Simulation summary

Au2Al intermetallic [I4/mcm] / PBEsol / theoretical density: 13.24 g/cm³ / mean distance to the closest neighbouring atom: 2.672 Å / unit-cell edge length a: 5.501 Å / unit-cell parameter c: 6.978 Å / average Al-site bond length (8 nearest neighbors): 2.672 Å